First-principles data

Crystal & Space group & System & Method & Remark & Result \\
\hline
interstitial O in amorphous In-Zn-O with an In/Zn atomic ratio of 1/3 & - & at a site where it rests at charge 0 as a peroxide ion, with O bonded to Zn at 1.99 Å, In at 2.20 Å, In at 2.52 Å, and O bonded to Zn at 1.95 Å, In at 2.14 Å & HSE06 (relaxed in HSE06) & a learned potential made the glass; not checked against measurements, and a related check on crystals missed; one site in one model & effective two-electron correlation energy (U_eff) -0.50 eV \\
a-Ta$_{2}$O$_{5}$ (4.7 OH/nm²) & - & reaction O-H* + HfCl4 → O-HfCl3* + HCl at a full inhibitor layer of bis(dimethylamino)dimethylsilane (bound by SiMe2(NMe2)2 + H* → SiC4H12N* + C2H7N; 3.1 per nm²), less one molecule per cell,, surface cell area 1.27 nm², p = 10 Pa & transition-state theory on ωB97M-V//r²SCAN+rVV10 & not checked against measurements; one patch of a glass that a learned potential made; other bonds change too; the slab has a lower form; with estimated vibrations & log10 of the net turnover frequency in s⁻¹ at 150 °C, neglecting competing reactions 3.4; log10 of the net turnover frequency in s⁻¹ at 250 °C, neglecting competing reactions 2.6; log10 of the net turnover frequency in s⁻¹ at 350 °C, neglecting competing reactions 2.1 \\
surface step WO$_{2}$Cl$_{2}$* + SiCl$_{3}$* → WO$_{2}$Cl* + SiCl$_{4}$* on the silicon-terminated (112) face of tetragonal WSi$_{2}$ & - & - & RPBE//rev-vdW-DF2 & a lower path, on which other bonds change too, may exist; a much lower path may exist; further bonds break past the saddle & barrier height from the separately adsorbed reactants 1.52 eV \\
dissociation of adsorbed AlH$_{2}$F into AlH$_{2}$* and F* on Al-terminated Al$_{3}$Ta(110) & - & - & harmonic transition-state theory on optB88-vdW//rev-vdW-DF2 & the same calculation in rev-vdW-DF2 missed its lab check on barriers & lg(k$_{fwd}$/s⁻¹) at 200 °C 6.5; lg(k$_{fwd}$/s⁻¹) at 300 °C 7.7; lg(k$_{fwd}$/s⁻¹) at 400 °C 8.5; log10 of the reverse rate constant in s⁻¹ at 300 °C, per site at unit coverages 12.9; log10 of the reactive sticking coefficient at 300 °C 0.0 \\
h-BN & #194 & $\mathrm{V_{B}}$–$\mathrm{H_{i}}$ center, at the measured lattice, charge 0, spin 1, about C2v symmetry, nucleus: B with 3 N at 1.40 to 1.45 Å, 1.4 Å from the atom with the most spin, mean of 2 alike, the lower in isotropic coupling's size of 2 such & PBEsol on HSE06 geometries & - & isotropic component of the boron-11 hyperfine interaction -4.47 MHz; dipolar hyperfine coupling T of ¹¹B (A∥ = a$_{iso}$ + 2T) 3.13 MHz; ¹¹B quadrupolar coupling constant C$_{Q}$ 3.18 MHz; spin-up minus spin-down electron count in the atom's Voronoi cell 0.009 electrons \\
Hf$_{0.5}$Zr$_{0.5}$O$_{2}$ (polar orthorhombic, No. 29) doped with Al on 12.5% of cation sites and F on 6.25% of anion sites & - & cell and ions relaxed to zero stress, single Hf$_{14}$Zr$_{14}$Al$_{4}$O$_{60}$F$_{4}$ SQS cell & PBEsol & not checked against measurements; a more distorted form of the stress-free polar phase is lower & a-axis lattice constant 5.260 angstrom; b-axis lattice constant 4.988 angstrom; lattice parameter c 5.050 angstrom \\
an adatom of Cr on free-standing monolayer 2H-MoS2 & - & - & HSE06 & such sites, shapes and spins missed their lab check & total spin magnetisation (q = +1) 5 μB; d$_{NN}$(Cr–S), q = +1 2.46 angstrom; vertical distance of Cr above the outermost atomic plane, charge +1 1.61 angstrom; Bader charge of Cr for the defect in charge state +1 0.91 e; total spin magnetisation (q = 0) 6 μB; d$_{NN}$(Cr–S), q = 0 2.47 angstrom \\
bare Si(100), with buckled dimers (p(2×2)) & - & surface Si atom (bonded to 3 Si, and to N of the adsorbate; 0.2 Å below the adsorbate-free surface's top heavy atom) beside reacted SiMe3(NHSiMe3) (split into C3H9Si (on Si) and C3H10NSi (on Si)), coverage 0.85 per nm² & r²SCAN on r²SCAN+rVV10 geometries & other products may be lower & net Bader charge of the silicon atom in the ground state 0.92 e; Bader charge of Si with the core hole (hole charge included) -0.23 e \\
wurtzite ZnO & #186 & $\mathrm{Y_{Zn}}$ center & DD-RSH-CAM + a hydrogenic model with r²SCAN's band mass & the host's gap may be too wide; this method missed its lab check & (1+/0) level relative to the valence band maximum 3.91 eV; (1+/0) level's depth below the conduction band minimum 0.03 eV \\
gas-phase dissociative electron attachment e⁻ + SiEt(OMe)2 → Si(OMe)2 + C2H5⁻ & - & - & B2GP-PLYP-D3(BJ)//ωB97X-D3(BJ) & not checked against measurements & thermochemical reaction threshold ΔE(0 K) 1.84 eV \\
the reaction RhCl(PF3)2* + Al* → Rh(PF3)2* + AlCl* on Al/Rh-terminated RhAl(110) & - & - & optB88-vdW//rev-vdW-DF2 & the same calculation in rev-vdW-DF2 missed its lab check & barrier height from the separately adsorbed reactants 0.15 eV \\
Ga1 In1 O4 Zn1 & #10 & $\mathrm{Al_{Ga}}$–$\mathrm{F_{i}}$ center, Ga and Zn ordered in rows, charge 0, spin 1/2, about C1 symmetry, nucleus: In with 6 O at 2.14 to 2.25 Å, 4.94 Å from the atom with the most spin & HSE06 & the sign means little, as η is near 1 & NQCC of ¹¹⁵In -169 MHz; quadrupole asymmetry parameter 0.91 \\
gas-phase protolysis WH2Cp2 + HI → WH2CpI + CpH & - & - & r²SCAN-D4//ωB97X-D3(BJ) & the same calculation in ωB97M-V missed its lab check on activation energies; the saddle lies below the separated products & activation enthalpy at 298 K relative to the separated reactants on the singlet surface 68.2 kJ/mol \\
tetragonal (P42/nmc) Hf0.5Zr0.5O2 with Sc on 6.25% of the cation sites and compensating vacancies on 1.56% of the O sites & - & clamped to the polar phase's (111) plane at +3% biaxial strain, in its own lowest orientation, one quasi-random Hf15Zr15Sc2O63 cell & r²SCAN+rVV10 & the tetragonal cell is distorted, and is tetragonal only on average & crystal density 7.831 g/cm³; effective polar optical phonon frequency 265 cm^-1 \\
regular homopolar Si-Si bond near the Si$_{4}$O$_{5}$N$_{2}$/Si(001) interface & - & 1.0 Å into the Si from interface 1, total charge 0, reaction: Si-Si + H2 → Si-H + H-Si & r²SCAN & one path at one site in one model; only H's modes are counted; not checked against measurements & zero-point energy correction to the forward activation energy, with hydrogen 0.010 eV; forward-barrier shift from zero-point motion with deuterium 0.007 eV; ZPE correction to the reverse activation energy (H) -0.096 eV; ZPE(transition state) − ZPE(final state) for deuterium -0.068 eV; reaction-energy shift from zero-point motion for ¹H 0.106 eV; difference in zero-point energy between products and reactants, with deuterium 0.075 eV \\
[GaF$_{4}$(H$_{2}$O)$_{2}$]⁻ in aqueous solution & - & octahedral, S = 0 & ωB97M-V/SMD//B3LYP-D4 with no outer waters & - & smallest Ga–F Wiberg bond index (WBI) 0.48; max Wiberg BO for Ga–F bonds 0.50; Ga–OH2 Wiberg bond index 0.28 \\